Computed values

| Formula | Space group | Functional | Density of states within about 0.2 eV of the Fermi level [states/eV per atom] | Spin polarisation near the Fermi level [%] | Largest spin moment on one atom [μB] |
|---|---|---|---|---|---|
| Au7 Co3 | C2/m, No. 12 | r2SCAN-L | 0.558 | -51.98 | 1.869 |